gaseous Co(NMe2)2⁺, quintet, cation of: bis(dimethylamido)cobalt
functional: ωB97X-D3(BJ)
remark: a ground state's spin is unsure
Hirshfeld partial charge on cobalt: 0.49 e
charge per NMe2 ligand (Hirshfeld): 0.26 e
net Hirshfeld spin population at the Co site: 2.49
Hirshfeld (stockholder) spin population of each dimethylamido moiety: 0.75

gaseous CoCp(CO)(NH3), name: ammine(carbonyl)(cyclopentadienyl)cobalt
functional: ωB97X-D3(BJ)
remark: a ground state's spin is unsure
Hirshfeld partial charge on cobalt: 0.09 e
Hirshfeld (stockholder) charge of coordinated cyclopentadienyl: -0.23 e
total Hirshfeld charge of the carbon monoxide ligand: -0.08 e
Hirshfeld charge of the ammine ligand: 0.22 e
net Hirshfeld spin population at the Co site: 1.86
Cp spin population (Hirshfeld): 0.16

gaseous Co(allyl), name: (allyl)cobalt
functional: ωB97X-D3(BJ)
Hirshfeld partial charge on cobalt: 0.31 e
Hirshfeld partial charge on the allyl moiety: -0.31 e
net Hirshfeld spin population at the Co site: 1.92
Hirshfeld spin population on the allyl ligand: 0.08

gaseous CoCp(CNMe)⁺, quartet, cation of: (cyclopentadienyl)(methyl isocyanide)cobalt
functional: ωB97X-D3(BJ)
Hirshfeld partial charge on cobalt: 0.43 e
Hirshfeld (stockholder) charge of coordinated cyclopentadienyl: 0.19 e
Hirshfeld charge on the methyl isocyanide ligand: 0.38 e
net Hirshfeld spin population at the Co site: 2.56
Cp spin population (Hirshfeld): 0.39
Hirshfeld spin population on the methyl isocyanide ligand: 0.05